## HfSnPt2Se8 (P2/m), Fe substituting for Pt (site 2 of 2), 1 in 4
DFT-LDA results
remark: doubtful: it includes the strain energy of another functional's geometry
substitution energy: 0.39 eV

## Sc-Zr-In compound ScZrIn, slab cut parallel to the (100) plane, ~8 Å thick, outermost In replaced by Pb
HSE06 hybrid DFT results
WF: 3.18 eV

## triclinic magnesium bismuth oxide MgBi4O8 (P1), tin atom occupying a bismuth lattice site (site 3 of 4), substitution level 1/8
optB86b-vdW results
remark: doubtful: it includes the strain energy of another functional's geometry
substitution energy: -1.82 eV

## monoclinic vanadium tin platinum sulfide VSnPtS6 (Cm)
rVV10 results
a: 12.63 Å
length of lattice vector b: 3.575 Å
lattice parameter c: 8.282 Å
density: 5.034 g/cm3
mean nearest-neighbour (NN) spacing: 2.439 Å
conventional unit-cell parameter β: 100.6 deg

## tetragonal V-Cr compound V3Cr (P4/mmm), manganese atom occupying a chromium lattice site, substitution level 1/8
r2SCAN meta-GGA results
electronic density of states near the Fermi level (within about 0.4 eV): 1.302 states/eV per atom

## cubic Hf-Pd-Ag-Al compound HfPdAgAl (F-43m), germanium atom occupying an aluminum lattice site, substitution level 1/8
vdW-DF2 results
remark: doubtful: it includes the strain energy of another functional's geometry
substitution energy: 1.09 eV

## tetragonal Ti-Ag-In compound Ti4AgIn3 (I4/mmm), neutral missing silver atom, 32-atom cell, chemical potentials of the pure elements
HSE06 hybrid DFT results
remark: doubtful: it includes the strain energy of another functional's geometry
E_f: 1.82 eV

## InAl8 (I4/mmm), (001) surface, 8.0 Å film
r2SCAN+SOC results
remark: doubtful
electronic density of states near the Fermi level (within about 0.2 eV): 0.460 states/eV per atom

## orthorhombic ordered Cu2Zn0.5Hg0.5GeSe3Te (Amm2)
BEEF-vdW results
remark: doubtful: it includes the strain energy of another functional's geometry
mixing enthalpy with respect to Amm2 Cu2HgGeSe3Te and Amm2 Cu2ZnGeSe3Te: 10.46 meV atom⁻¹

## orthorhombic Ni-Ti compound NiTi (Pnma), niobium atom occupying a titanium lattice site, substitution level 1/16
HSEsol results
electronic density of states near the Fermi level (within about 0.4 eV): 0.578 states/eV per atom

## trigonal Pd-Ag-Sn compound Pd4Ag5Sn3 (P3m1), lithium atom occupying a silver lattice site (site 2 of 5), substitution level 1/20
SevenNet-0 (machine-learned potential) results
substitution energy: -0.65 eV

## orthorhombic Fe-Ni compound Fe3Ni5 (Cmmm)
PET-OMat-S (machine-learned potential) results
Voigt–Reuss–Hill shear modulus: 87.25 GPa
isotropic Young's modulus in the Voigt–Reuss–Hill (VRH) scheme: 222.2 GPa
frequency of the highest optical mode at Γ in the computed cell: 284.2 1/cm
Poisson's ratio νH in the Hill approximation: 0.274
polycrystalline P-wave velocity: 5.699 km s⁻¹
polycrystalline transverse sound velocity: 3.182 km s⁻¹

## tetragonal Pd-Au-Bi compound Pd2Au2Bi (P4/mbm)
DFT-LDA results
computed energy gap: 0.00 eV

## triclinic AuAg3C4N4S4 (P1)
r2SCAN meta-GGA results
average electron effective mass: 0.61 m_e

## Mg5In2Ga (I4/mmm), (100) surface, 6.7 Å film
r2SCAN meta-GGA results
WF: 3.79 eV

## triclinic cadmium aluminum chloride CdAlCl4 (P-1)
sX-LDA results
computed energy gap: 3.29 eV